Calculated properties

Formula & Symmetry & System & Functional & Remark & Result \\
\hline
quartz (SiO₂) & P3₂21 & O-site S paired with Si-site C, charge state +1, total spin 1/2, approximate point group C1 & PBEsol on HSE06 geometries & - & net spin on all the C atoms 0.00 electrons; net spin on all the O atoms 0.16 electrons; net spin on all the S atoms 0.83 electrons; net spin on all the Si atoms 0.01 electrons \\
a-TiSi₂O₆ & - & one CO2 molecule, site of lowest insertion energy in one supercell, nearest atom of the unperturbed glass 2.62 Å from its center, tightest contact O–Ti 2.28 Å, thermal motion neglected & r2SCAN+rVV10 & a learned potential made the glass; bonds of the glass change; for the intact gas, which may also react with the glass; counted from a lower form of the glass & harmonic wavenumber of the guest with the glass held still (highest mode) 2430 cm-1; harmonic wavenumber of the guest with the glass held still (2nd highest mode) 1370 cm-1; harmonic wavenumber of the guest with the glass held still (3rd highest mode) 630 cm-1; harmonic wavenumber of the guest with the glass held still (4th highest mode) 580 cm-1; harmonic wavenumber of the guest with the glass held still (5th highest mode) 240 cm-1; harmonic wavenumber of the guest with the glass held still (6th highest mode) 180 cm-1 \\
an O vacancy holding one H in amorphous In-Ge oxide (In:Ge = 5:1) & - & charge +1, with H bonded to In at 1.95 Å, In at 2.09 Å, and 2.81 Å from the nearest O & DFT-r2SCAN & a learned potential made the glass; this method's wavenumbers just missed their lab check & highest harmonic wavenumber of H 1208 cm-1; Bader charge of H -0.48 e \\
gaseous LuBr & - & name: lutetium monobromide & binary-encounter-Bethe (BEB) theory on G0W0 levels//ωB97X-D3(BJ) & not checked against measurements & peak total electron-impact ionization cross section 9.98 Å²; electron energy at the peak of the ionization cross section 58 eV \\
gaseous AlMe(Me-amd) & - & name: (N,N'-dimethylacetamidinato)(methyl)aluminium & G0W0@ωB97X-D3(BJ)//ωB97X-D3(BJ) & not checked against measurements & binding energy of occupied level 7 (counted from the highest, with levels of like energy grouped) 12.4 eV; binding energy of occupied level 8 (counted from the highest, with levels of like energy grouped) 13.1 eV; binding energy of occupied level 9 (counted from the highest, with levels of like energy grouped) 14.0 eV; binding energy of occupied level 10 (counted from the highest, with levels of like energy grouped) 14.4 eV; binding energy of occupied level 11 (counted from the highest, with levels of like energy grouped) 14.7 eV; binding energy of occupied level 12 (counted from the highest, with levels of like energy grouped) 15.0 eV \\
GaAl3P4 & P-43m & Ba on Ga's site, an ordered alloy & DD-RSH-CAM & this method missed its lab check & highest stable charge 1 e; lowest stable charge -1 e \\
gas-phase dissociative electron attachment e⁻ + InMe2(NC4H8) → InMe(NC4H8)⁻ + CH3 & - & ligand: pyrrolidino & CCSD(T)//ωB97X-D3(BJ) & not checked against measurements & thermochemical threshold energy at 0 K 1.04 eV \\
H-terminated 4H-SiC(0001) (one H per top Si) with 1.0 H per nm² replaced by Cl & - & 0.98 nm² slab cell & r2SCAN+rVV10 & from a provisional projection; on the hexagonally stacked one of this polytype's two terraces & mean Cl-Si ICOHP (added Cl bonded to 1 Si) -7.30 eV; mean Cl-Si bond order ICOBI (added Cl bonded to 1 Si) 0.85 \\